First-principles data

| formula | symmetry | system | theory | result |
|---|---|---|---|---|
| ordered Sn0.75Ge0.25Te | R3m | (11-20) facet, half a plane of Sn2Te2 termination above SnGeTe2 | r2SCAN+rVV10 | direction-averaged surface stress (tensile positive) 0.1 N/m |
| BiSbSe3 | Pnma | (103) facet, Se (out of BiSbSe) termination above Sb, Se, Bi, Se and Se, from the bulk band edges | r2SCAN+rVV10 | valence band maximum below the vacuum level 5.41 eV |